{"compound": "α-cristobalite SiO2(101) slab with single (Q3) silanols at a coverage of 4.9 nm⁻²", "system": "surface O atom (bonded to Si, and to Hf of the adsorbate; 0.4 Å below the adsorbate-free surface's top heavy atom) beside the adsorbed product of the step Hf-O-H* + Hf(NMe2)4 → Hf-O-Hf(NMe2)3* + HNMe2 (earlier: HfCl4 binds at O-H and loses Cl as HCl, then H2O replaces the grafted group's Cl with OH, releasing HCl (three times)), coverage 0.61 per nm²", "method": "HSE06 ΔSCF on r2SCAN+rVV10 geometries", "remark": "its lab check passed, but had no case like this; the product may have lower forms", "BE(O 1s) relative to E_vac of the surface prior to adsorption (single-line experimental calibration) [eV]": 537.00, "O 1s core-level shift with respect to the substrate line [eV]": -0.95}
{"compound": "HfO2 (amorphous, 6.7 surface OH per nm²)", "system": "surface O atom (bonded to 3 Hf; 3.9 Å below the adsorbate-free surface's top heavy atom) beside intact adsorbed HfCp(NMe2)3, coverage 0.84 per nm²", "method": "PBEsol ΔSCF on r2SCAN+rVV10 geometries", "remark": "its lab check passed, but had no case like this; one small patch, and a learned potential made the glass; at best metastable, as a reacted form is lower; a bond of the surface opens", "BE(O 1s) relative to E_vac of the surface prior to adsorption (single-line experimental calibration) [eV]": 534.41, "O 1s core-level shift with respect to the substrate line [eV]": -0.10}
{"compound": "Al2O3 (amorphous, 7.2 surface OH per nm²)", "system": "surface O atom (bonded to H and Al, and to Si of the adsorbate; 0.1 Å below the adsorbate-free surface's top heavy atom) beside intact adsorbed SiH3Cl, coverage 0.90 per nm²", "method": "HSE06 ΔSCF on r2SCAN+rVV10 geometries", "remark": "its lab check passed, but had no case like this; one small patch, and a learned potential made the glass; the surface is metastable, as it has a lower form; a bond of the surface opens", "BE(O 1s) relative to E_vac of the surface prior to adsorption (single-line experimental calibration) [eV]": 538.10, "O 1s core-level shift with respect to the substrate line [eV]": 2.11}